HISS+SOC predicts that the (11-20) Os2SrO6 surface [P-31m] (10.6 Å film) (remark: doubtful: the cells may differ in a second way, such as a distortion that only some of them made, so their differences needn't come from the stated change) has a calculated Eg of 0.86 eV.
r2SCAN gives Zn2Pt2Ti [C2/m] an average volume per atom of 14.6 A^3/atom.
HSE06 predicts that a neutral antimony antisite on the aluminum site (SbAl) in ordered Ga0.8Al0.2Sb [I-4m2] (50-atom cell) has a calculated widest gap in the density of states around EF of 0.611 eV and a calculated energy gap between occupied and unoccupied states of 0.187 eV. When Ga0.8Al0.2Sb (alloy, F-43m) is measured, the band gap is 0.94 eV (300 K, cast ingot, p-type 8.6e17 to 2.8e18 cm-3, optical).
PBEsol gives CaTlInPbBr6 [R3] an elastic tensor component C44 of 7.57 GPa, a highest Γ-point phonon frequency of the simulation cell of 179.9 cm^-1, a mixing enthalpy with respect to R3 CaIn2PbBr6 and R3 CaTl2PbBr6 of -0.281 meV per atom, a Poisson's ratio from the Hill-averaged bulk and shear moduli of 0.388, an aggregate compressional wave velocity VP of 2.403 km s⁻¹ and a polycrystalline shear wave velocity of 1.027 km s⁻¹.
LDA predicts that Zr3S3Se2Te [P3m1] (remark: doubtful) has a density of states within about 0.4 eV of the Fermi energy of 0.201 states/eV per atom.
r2SCAN gives Al4SbTe3 [I4/mmm] a density of states within about 0.4 eV of the Fermi energy of 0.317 states/eV per atom.
PET-OMat-S (machine-learned potential) gives Sr2Pt3Zn6 [P-62m] an elastic tensor component C44 of 18.72 GPa, a Poisson's ratio from the Hill-averaged bulk and shear moduli of 0.333, an aggregate compressional wave velocity VP of 3.234 km s⁻¹, a polycrystalline shear wave velocity of 1.617 km s⁻¹ and a Debye temperature from elastic constants of 197.6 K.
LDA predicts that CuAu [I41/amd] (remark: doubtful: it includes the strain energy of another functional's geometry) has an E_form of -0.02 eV per atom. Experimentally, CuAu (phase not stated) has a formation enthalpy of -0.0967 eV/atom (298.15 K).
vdW-DF gives Li2PdZnO4 [P2/m] an E_form of -1.48 eV per atom.
rev-vdW-DF2 gives Ir12Hf3Sc [P4/mmm] a density of states within about 0.4 eV of the Fermi energy of 0.839 states/eV per atom.
SevenNet-0 (machine-learned potential) predicts that phosphorus substituting for sulfur (PS) (site 2 of 3) in CuLa3GeS7 [P63] (1 in 14) has a substitution energy of 2.08 eV.
PBEsol gives a neutral vacant gallium site (VGa) (5-fold site) in Ga6NiCa [P4/mmm] (32-atom cell, from the pure elements) an E_form of 0.75 eV.